Computed values

## β-N4Si3, complex formed by a nitrogen vacancy defect and a titanium-on-silicon substitution, charge +3, on the N site with 3 Si at 1.73 Å, atom: N with 2 Si at 1.73 Å and 1 Ti at 1.86 Å, 1.9 Å from the defect
r2SCAN ΔSCF results
remark: such values missed their lab check
N 1s core-level shift relative to the same site in the perfect crystal: 0.99 eV
N 1s core-level binding energy shift relative to the average over N sites in the perfect crystal: 1.09 eV
initial-state N 1s binding-energy shift with respect to the corresponding site in the pristine crystal: 1.48 eV
final-state contribution to the N 1s core-level shift relative to the same site in the perfect crystal: -0.49 eV